r2SCAN+rVV10 run on initially clean α-Al2O3(1-102) slab in which 1.6 oxygen atoms per nm² have each been exchanged for 2 F, removal of one surface atom as AlF3(g), 1.22 nm² cell (remark: not checked against measurements; a rebuilt layer, which a real surface needn't reach; an upper bound) finished: removal energy (at the easiest site found, with any ligands taken from the surface) = 7.13 eV
rev-vdW-DF2//r2SCAN+rVV10 run on initially bare W(100), after adsorbing 30.0 F per nm², removal of one surface atom as WF5(g), 0.80 nm² cell (remark: not checked against measurements; a rebuilt layer, which a real surface needn't reach; an upper bound; r2SCAN+rVV10's magnetism here may be an artefact) finished: removal energy (at the easiest site found, with any ligands taken from the surface) = 1.89 eV
rev-vdW-DF2//r2SCAN+rVV10 run on 4H-SiC(0001), with one H on each top Si atom, after replacing 6.1 H per nm² by Cl, removal of one surface atom as SiCl(g), 0.98 nm² cell (remark: not checked against measurements; an upper bound; on the hexagonally stacked one of this polytype's two terraces) finished: removal energy (at the easiest site found, with any ligands taken from the surface) = 8.96 eV
RPBE//r2SCAN+rVV10 run on formerly bare GaN(10-10) after exchanging 3.0 N per nm² for Br at 3 Br per N, removal of one surface atom as GaBr3(g), 0.99 nm² cell (remark: not checked against measurements; a rebuilt layer, which a real surface needn't reach; an upper bound) finished: removal energy (at the easiest site found, with any ligands taken from the surface) = 0.87 eV
r2SCAN+rVV10 run on rearranged hydroxylated h-La2O3(0001) (OH-terminated) + 6.7 adsorbed HF/nm², removal of one surface atom as H2O(g), 1.20 nm² cell (remark: not checked against measurements; a rebuilt layer, which a real surface needn't reach; an upper bound) finished: removal energy (at the easiest site found, with any ligands taken from the surface) = 1.08 eV
HSE06//r2SCAN+rVV10 run on rearranged form of fluorinated monoclinic HfO2(-111), with F, after adsorbing 6.1 HF per nm², removal of one surface atom as HfF4(g), 1.31 nm² cell (remark: not checked against measurements; a rebuilt layer, which a real surface needn't reach; an upper bound) finished: removal energy (at the easiest site found, with any ligands taken from the surface) = 1.88 eV
r2SCAN+rVV10 run on rearranged bare monoclinic ZrO2(001) after adsorption of 16.8 HF/nm², removal of one surface atom as H2O(g), 1.07 nm² cell (remark: not checked against measurements; a rebuilt layer, which a real surface needn't reach; an upper bound) finished: removal energy (at the easiest site found, with any ligands taken from the surface) = 1.10 eV
RPBE//r2SCAN+rVV10 run on initially clean Cu(100) after adsorption of 7.9 F atoms per nm², removal of one surface atom as CuF(g), 1.01 nm² cell (remark: not checked against measurements; an upper bound) finished: removal energy (at the easiest site found, with any ligands taken from the surface) = 2.13 eV
r2SCAN+rVV10 run on initially clean Nb(110) after adsorption of 13.0 I atoms per nm², removal of one surface atom as NbI5(g), 0.92 nm² cell (remark: not checked against measurements; a rebuilt layer, which a real surface needn't reach; an upper bound) finished: removal energy (at the easiest site found, with any ligands taken from the surface) = 2.19 eV
r2SCAN+rVV10 run on pristine rutile SnO2(110) after adsorption of 7.0 HF/nm², removal of one surface atom as SnF4(g), 1.29 nm² cell (remark: not checked against measurements; an upper bound; sensitive to the slab's thickness) finished: removal energy (at the easiest site found, with any ligands taken from the surface) = 5.16 eV
RPBE//r2SCAN+rVV10 run on initially bare NiSi(010), in the setting Pnma, whose b is the shortest axis, after adsorbing 7.1 O per nm², removal of one surface atom as SiO(g), 1.13 nm² cell (remark: not checked against measurements; a rebuilt layer, which a real surface needn't reach; an upper bound; the starting surface has a lower form) finished: removal energy (at the easiest site found, with any ligands taken from the surface) = 3.33 eV
RPBE//r2SCAN+rVV10 run on InP(110) slab, initially bare, with O surface coverage of 16.3 atoms per square nanometre, removal of one surface atom as In(g), 1.47 nm² cell (remark: not checked against measurements; a rebuilt layer, which a real surface needn't reach; an upper bound) finished: removal energy (at the easiest site found, with any ligands taken from the surface) = 5.89 eV
HSE06//r2SCAN+rVV10 run on α-cristobalite SiO2(101) with 4.9 F per nm², after replacing 1.8 O per nm² by 2 F each, removal of one surface atom as SiF4(g), 1.63 nm² cell (remark: not checked against measurements; an upper bound) finished: removal energy (at the easiest site found, with any ligands taken from the surface) = 1.78 eV
HSE06//r2SCAN+rVV10 run on chlorine-terminated (100) surface of Si0.5Ge0.5 in the 2×1 reconstruction, each dimer atom singly capped, following adsorption of 13.1 oxygen atoms per square nanometer, removal of one surface atom as GeCl2(g), 1.23 nm² cell (remark: not checked against measurements; a rebuilt layer, which a real surface needn't reach; an upper bound; one random arrangement of the alloy) finished: removal energy (at the easiest site found, with any ligands taken from the surface) = 1.66 eV
r2SCAN+rVV10 run on (10-10)-oriented wurtzite ZnO with H adsorbed on its bare surface to an areal density of 4.5 nm⁻², removal of one surface atom as H2O(g), 1.34 nm² cell (remark: not checked against measurements; an upper bound) finished: removal energy (at the easiest site found, with any ligands taken from the surface) = 1.28 eV
HSE06//r2SCAN+rVV10 run on initially bare GaAs(110), after adsorbing 4.4 HCl per nm², removal of one surface atom as GaCl(g), 1.35 nm² cell (remark: not checked against measurements; an upper bound) finished: removal energy (at the easiest site found, with any ligands taken from the surface) = 3.12 eV
HSE06//r2SCAN+rVV10 run on initially bare tetragonal SrTiO3(001), SrO-ended, after adsorbing 5.0 HCl per nm², removal of one surface atom as H2O(g), 1.21 nm² cell (remark: not checked against measurements; a rebuilt layer, which a real surface needn't reach; an upper bound) finished: removal energy (at the easiest site found, with any ligands taken from the surface) = 1.55 eV
HSE06//r2SCAN+rVV10 run on HBr/m-WO3(001) at a coverage of 1.8 HBr per nm², starting from the clean surface, removal of one surface atom as WO2Br2(g), 1.08 nm² cell (remark: not checked against measurements; an upper bound) finished: removal energy (at the easiest site found, with any ligands taken from the surface) = 2.81 eV
RPBE//r2SCAN+rVV10 run on 12.8 Cl atoms nm⁻² on initially bare CoSi2(111) ending in a Si-Co-Si trilayer, removal of one surface atom as CoCl3(g), 1.10 nm² cell (remark: not checked against measurements; a rebuilt layer, which a real surface needn't reach; an upper bound) finished: removal energy (at the easiest site found, with any ligands taken from the surface) = 3.12 eV
rev-vdW-DF2//r2SCAN+rVV10 run on ZrN(100) slab, initially bare, with O surface coverage of 19.1 atoms per square nanometre, removal of one surface atom as ZrO2(g), 0.84 nm² cell (remark: not checked against measurements; a rebuilt layer, which a real surface needn't reach; an upper bound; the slab may be too thin) finished: removal energy (at the easiest site found, with any ligands taken from the surface) = 8.62 eV
r2SCAN+rVV10 run on initially clean Ru(10-10) after adsorption of 6.5 I atoms per nm², removal of one surface atom as Ru(g), 0.92 nm² cell (remark: not checked against measurements; an upper bound; its electronic state is in doubt; r2SCAN+rVV10's magnetism here may be an artefact) finished: removal energy (at the easiest site found, with any ligands taken from the surface) = 7.56 eV
rev-vdW-DF2//r2SCAN+rVV10 run on Si(111), with one OH on each top Si atom, after replacing 2.6 OH per nm² by Cl, removal of one surface atom as SiCl(g), 1.15 nm² cell (remark: not checked against measurements; an upper bound) finished: removal energy (at the easiest site found, with any ligands taken from the surface) = 5.67 eV
r2SCAN+rVV10 run on reconstructed fluorinated rutile TiO2(110) with terminal and bridging F, after replacing 5.2 O per nm² by 2 F each, removal of one surface atom as TiF4(g), 1.15 nm² cell (remark: not checked against measurements; a rebuilt layer, which a real surface needn't reach; an upper bound; sensitive to the slab's thickness) finished: removal energy (at the easiest site found, with any ligands taken from the surface) = 3.00 eV
r2SCAN+rVV10 run on initially clean Al(100) after adsorption of 9.4 N atoms per nm², removal of one surface atom as Al(g), 1.27 nm² cell (remark: not checked against measurements; a rebuilt layer, which a real surface needn't reach; an upper bound) finished: removal energy (at the easiest site found, with any ligands taken from the surface) = 4.39 eV